DFT results

hybrid DFT (HSE06) predicts that ordered Cd<sub>0.2</sub>Zn<sub>0.8</sub>S [P3m1] has a net magnetic moment μ of 0.00 Bohr magnetons per atom. r2SCAN+D4 predicts that BiAsTe3 [Pnma] has a net magnetic moment μ of 0.00 Bohr magnetons per atom. r2SCAN+rVV10 predicts that AlTi3N4 [Pm-3m] has a net magnetic moment μ of 0.00 Bohr magnetons per atom. hybrid DFT (HSE06) gives G-type La<sub>2</sub>Si<sub>2</sub>O<sub>7</sub> a net magnetic moment μ of 0.00 Bohr magnetons per atom. DFT (r2SCAN) predicts that SnTi<sub>3</sub>C [Pm-3m] has a net magnetic moment μ of 0.00 Bohr magnetons per atom. DFT (r2SCAN) predicts that Mg2RuGa [Fm-3m] has a net magnetic moment μ of 0.00 Bohr magnetons per atom. hybrid DFT (HSE06) gives akdalaite (Al<sub>5</sub>O<sub>8</sub>H) a net magnetic moment μ of 0.00 Bohr magnetons per atom. DFT (r2SCAN) gives CaSiF6 [R-3] a net magnetic moment μ of 0.00 Bohr magnetons per atom. r2SCANh gives Ba8Sr7CaTi16O48 [I4mm] a net magnetic moment μ of 0.00 Bohr magnetons per atom. DFT (PBEsol) predicts that Ni<sub>3</sub>Sr [R-3m] has a net magnetic moment μ of 0.20 Bohr magnetons per atom. r2SCAN+U predicts that Al<sub>7</sub>GaCu<sub>4</sub>O<sub>16</sub> [P2/m] has a net magnetic moment μ of 0.00 Bohr magnetons per atom. DFT (r2SCAN) predicts that YNbN2 [R-3m] has a net magnetic moment μ of 0.00 Bohr magnetons per atom. DFT (r2SCAN) predicts that PtTa [P4/mmm] has a net magnetic moment μ of 0.00 Bohr magnetons per atom. r2SCAN+rVV10 gives CdTl<sub>2</sub>Te<sub>2</sub> [Ibam] a net magnetic moment μ of 0.00 Bohr magnetons per atom. DFT (PBEsol) predicts that Zr6Cu7Zn16 [Fm-3m] has a net magnetic moment μ of 0.00 Bohr magnetons per atom. DFT (r2SCAN) gives RuCrV<sub>4</sub> [Cmmm] a net magnetic moment μ of 0.00 Bohr magnetons per atom. r2SCAN+rVV10 predicts that La5TcSn2 [Pnma] has a net magnetic moment μ of 0.00 Bohr magnetons per atom. DFT (r2SCAN) predicts that CsCl-type AlFe (no spin) has a net magnetic moment μ of 0.00 Bohr magnetons per atom. DFT (r2SCAN) gives Sc11Ga20TcO48 [F222, No. 22] (remark: the magnetic order is undecided) a net magnetic moment μ of 0.05 Bohr magnetons per atom. DFT (r2SCAN) predicts that Ti<sub>2</sub>ZrBa<sub>3</sub>O<sub>9</sub> [P6<sub>3</sub>/mmc] has a net magnetic moment μ of 0.00 Bohr magnetons per atom. hybrid DFT (HSE06) gives ordered Hf<sub>0.5</sub>Zr<sub>0.5</sub>O<sub>2</sub> [P2<sub>1</sub>2<sub>1</sub>2] a net magnetic moment μ of 0.00 Bohr magnetons per atom. r2SCANh predicts that ScBi<sub>6</sub>La<sub>17</sub>O<sub>36</sub> [P1] has a net magnetic moment μ of 0.00 Bohr magnetons per atom. DFT (r2SCAN) gives κ-AlCo<sub>3</sub>C a net magnetic moment μ of 0.57 Bohr magnetons per atom. hybrid DFT (HSE06) predicts that ZnMg<sub>8</sub>N<sub>6</sub> [P6<sub>3</sub>/mcm] has a net magnetic moment μ of 0.00 Bohr magnetons per atom.